First-principles data

[r²SCAN+rVV10] fluorine-terminated bixbyite-type In2O3(111) with a F surface density of 3.4 nm⁻², ligand transfer F* + AlCl(CH3)2 → CH3* + AlFCl(CH3), which hands CH3 to a top In atom (originally bonded to 3 O and 3 F; already with 2 CH3 in place of as many F; already 2.7 Å from its original site), lateral cell area of 1.78 nm²: interatomic C-In distance in the activated complex (bond made by the reaction) = 2.24 Å, interatomic Al-F distance in the activated complex (bond made by the reaction) = 2.03 Å, Al-C separation at the saddle point (bond broken in the reaction) = 2.48 Å, F–In separation at the saddle point (shortest of 3 bonds broken in the reaction) = 2.24 Å, F–In separation at the saddle point (longest of 3 bonds broken in the reaction) = 3.12 Å, lower bound on the imaginary frequency of the transition state = 122 cm-1